Simulation summary

Ni20P13Y6 [#174], (21-30) facet, top layer YNiP, then NiP and P; r2SCAN; E_vac − EF 4.3 eV
MgAl2 [I41/amd], (101) surface, ending in Al over Al, Al and Mg; r2SCAN; E_vac − EF 4.1 eV
ε-Cu3Sn [Pmmn], (010) surface, ending in 2 Cu over CuSn; r2SCAN; E_vac − EF 4.5 eV
PtSY2 [#63], (001) facet, top layer PtSY2, then PtSY2; r2SCAN; E_vac − EF 3.3 eV
Bi2TiZr3 [#71], (011) facet, top layer Bi, then Ti; r2SCAN; E_vac − EF 4.2 eV
Y4GaCBi [Cmcm], (001) surface, ending in Y2GaCBi over 2 Y; r2SCAN; E_vac − EF 3.4 eV
CGeTaTi [#186], (0001) facet, top layer Ti, then C; r2SCAN; E_vac − EF 4.5 eV
Cr2GaV3 [#123], (100) facet, top layer a half-occupied layer of V, then Cr2Ga; r2SCAN; E_vac − EF 3.6 eV
MnIr5Al4 [P4/mmm], (001) surface, ending in Mn over Ir; r2SCAN; E_vac − EF 2.9 eV
ScB2C2 [Pbam], (001) surface, ending in Sc over B2C2; r2SCAN; E_vac − EF 3.8 eV
Fe6Ge5 [#12], (021) facet, top layer Ge (out of 3 Ge), then 2 Ge (out of 3 Ge) and 2 Fe; r2SCAN; E_vac − EF 4.8 eV
CCa2Fe2Ge2 [#12], (100) facet, top layer a half-occupied layer of Ca, then C; r2SCAN; E_vac − EF 2.6 eV
ZnMn2Se4 [Fd-3m], (111) surface, ending in half a plane of Mn over Zn; r2SCAN; E_vac − EF 4.5 eV
ZrMnIr [Imma], (101) surface, ending in half a plane of Mn over Zr; r2SCAN; E_vac − EF 3.5 eV
Ni4P4Ta5 [#87], (100) facet, top layer P, then Ta; r2SCAN; E_vac − EF 4.3 eV
Co2GaAl [Fm-3m], (111) surface, ending in half a plane of Co over Al; r2SCAN; E_vac − EF 4.5 eV
Sn4Te5 [#164], (10-10) facet, top layer Te (out of SnTe2), then SnTe (out of SnTe2) and Sn2Te; r2SCAN+rVV10; E_vac − EF 4.9 eV
Co2HfSi2 [#139], (001) facet, top layer Hf, then Si; r2SCAN; E_vac − EF 3.0 eV
Cu2Mg [#227], (100) facet, top layer a half-occupied layer of Cu, then Mg; r2SCAN; E_vac − EF 4.0 eV
Ba5Mg2 [#72], (010) facet, top layer Ba, then Mg; r2SCAN; E_vac − EF 2.2 eV
YPd2GeSi [I4mm], (001) surface, ending in half a plane of Ge over 2 Pd; r2SCAN; E_vac − EF 4.6 eV
AsCuMn [#62], (001) facet, top layer Mn, then As; r2SCAN; E_vac − EF 3.7 eV
Co2CuY2 [#71], (011) facet, top layer Cu, then Co; r2SCAN; E_vac − EF 3.8 eV
tetragonal Nb3Si, (001) facet, top layer Nb, then Nb and NbSi; r2SCAN; E_vac − EF 3.5 eV